DFT results

r2SCAN predicts that delta-gallium oxide (element: O) has an average screening-induced shift of the oxygen 1s level of 1.72 eV.